* Cd9O2S7 [#4]: an estimate of the branch point (r2SCAN+rVV10) height of the branch point above the valence-band top 1.50 eV